First-principles data

galena (lead(II) sulfide), interstitial P by r²SCAN+rVV10 => Bader charge on P for defect charge state q = +3 0.97 e, Bader charge on P for defect charge state q = -1 -0.22 e